MgZnO₂ (P4̄m2), -2% (001) biaxial strain by vdW-DF-C09 -> volume 11.9 Å3/atom
cubic ReO3 (Pm-3m) by WC -> density of states within about 0.2 eV of the Fermi energy 0.212 states/eV per atom, average electron speed at the Fermi level 8.962 10⁵ m/s
TaTiWSi₆ (Fmm2) by PBEsol -> E_f -0.50 eV per atom
GaAlNP (Pmc2₁) by PBEsol -> B0 123 GPa
Ga₆N₂PAs₃ (P3m1) by r2SCAN -> lattice parameter a 3.729 Å, lattice parameter c 18.28 Å, D_calc 5.295 g/cm^3, avg. NN distance rNN 2.196 Å
Al4SiC4 (P63mc), +2% uniaxial strain along [1-100] by PBEsol -> E_strain 4.318 meV/atom, tension-positive uniaxial stress 6.128 GPa
Sr₂CaSnO (P4/mmm) by r2SCAN (remark: doubtful: the cell and its end members may not have kept one structure) -> energy of mixing ΔE_mix (reference states: Ca₃SnO and Sr₃SnO, both in space group Pm3̄m) 23.00 meV/atom
Hg₃Zn₃Se₅Te (P3m1) by PBEsol -> E_f -0.36 eV per atom
FeCu4S4 (I-42m) by PBEsol -> single-crystal elastic constant C13 77.88 GPa, single-crystal elastic constant C33 127.7 GPa, single-crystal elastic constant C44 38.54 GPa, largest local magnetic moment (spin contribution) 2.898 μB, polycrystalline Poisson's ratio ν (Hill average) 0.334, longitudinal wave velocity of the polycrystalline aggregate 5.305 km/s
Zr₂AgGa (P4/mmm) by PBEsol -> single-crystal elastic constant C13 101.4 GPa, single-crystal elastic constant C33 174.8 GPa, single-crystal elastic constant C44 80.24 GPa, polycrystalline Poisson's ratio ν (Hill average) 0.333, longitudinal wave velocity of the polycrystalline aggregate 4.696 km/s, S-wave velocity of the polycrystalline material 2.351 km/s
Mg₂Hf₂AsP₃ (Pm) by r2SCAN -> D_calc 6.209 g/cm^3, avg. NN distance rNN 2.646 Å, lattice parameter a 6.518 Å, unit-cell edge length b 3.761 Å, lattice parameter c 6.622 Å, conventional unit cell angle β 109.1 degrees
Al5P2As3 (C2) by r2SCAN -> lattice parameter a 12.51 Å, unit-cell edge length b 5.597 Å, lattice parameter c 8.847 Å, D_calc 3.196 g/cm^3, avg. NN distance rNN 2.401 Å, conventional unit cell angle β 135.0 degrees
BaSr2Mg2As4 (C2/m) by r2SCAN -> volume 27.7 Å3/atom
Sn₇STe₆ (R3̄m) by PET-OMAD-S (machine-learned potential) -> lowest zone-centre optic mode frequency (negative when imaginary) 18.76 1/cm
MgCr₂SnO₆ (R3) by PBEsol -> volume 10.3 Å3/atom
bcc Nb by HSE03+SOC -> density of states within about 0.2 eV of the Fermi energy 1.341 states/eV per atom, average electron speed at the Fermi level 6.290 10⁵ m/s
CaAuAl₆ (P4/mmm) by r2SCAN -> density of states within about 0.2 eV of the Fermi energy 0.163 states/eV per atom
MnPd₅ (Cmmm) by r2SCAN -> D_calc 10.92 g/cm^3, avg. NN distance rNN 2.745 Å, lattice parameter a 3.888 Å, unit-cell edge length b 11.78 Å, lattice parameter c 3.899 Å, Mn-site bond length averaged over the 12 nearest neighbours 2.751 Å
Cd2Hg3Te5 (R3m) by MACE-MPA-0 (machine-learned potential) -> lowest zone-centre optic mode frequency (negative when imaginary) 17.45 1/cm
Zr₄GaN₃ (Pm3̄m) by MACE-MPA-0 (machine-learned potential) -> lowest zone-centre optic mode frequency (negative when imaginary) 78.73 1/cm
TiMoNiAl (F4̄3m) by r2SCAN (remark: doubtful) -> ρ(300 K) 64.2 μΩ-cm
Zr2TaC3 (Immm) by LDA -> density of states within about 0.2 eV of the Fermi energy 0.254 states/eV per atom
Mo₂PtCu (Pmm2) by PBEsol (remark: without LO-TO splitting) -> highest-frequency Γ mode without LO–TO splitting 238 1/cm
YAg₂Zn₂ (I4/mmm), under biaxial strain of +2.4% in the (110) plane, other dimensions fixed by HSE06 -> lowest zone-centre optic mode frequency (negative when imaginary) 78.39 1/cm
Ba₄SeTe₃ (Pmmm), under 1.5 GPa by PBEsol -> total (electronic + ionic) dielectric constant 13.2
BaHBr₂ (P2/m) by N12 -> total (electronic + ionic) dielectric constant 9.5
Na2Rh (Fm-3m), at 1 GPa by r2SCAN -> computed band gap Eg 0.00 eV
Cr₃Bi₂ (R3̄m) by HSE06 -> E_f 1.08 eV per atom
BaYB₂O₆ (R3̄) by SevenNet-0 (machine-learned potential) -> volume 14.8 Å3/atom
ScHfRuFe (F4̄3m) by RPA@PBEsol (remark: doubtful: it includes the strain energy of another functional's geometry) -> E_f -0.42 eV per atom
Ir₂NiAgAl₄ (Cmmm) by HSE06 -> volume 13.6 Å3/atom
B5N2P2As (Imm2) by r2SCAN+D4 (remark: without LO-TO splitting) -> highest-frequency Γ mode without LO–TO splitting 941 1/cm